First-principles data

| Compound | Symmetry | System | Method | Remark | Ionisation energy [eV] |
|---|---|---|---|---|---|
| Ga1 P1 | - | slab model of the (11-20) surface, ca. 8 Å thick, outermost phosphorus exchanged for antimony | PBE+D3 | - | 4.82 |
| GeSb2Te4 | R3m | sheet, 2 layers | DFT-r2SCAN | doubtful | 4.18 |
| Hf1 Se2 | P2₁/c, monoclinic | (001) facet, 13.2 Å thick layer | DFT-r2SCAN | - | 5.63 |
| Bi1 Sb1 Sn1 Te4 | R3m, rhombohedral | 2D form, layer count 1 | DFT-PBE | doubtful | 4.95 |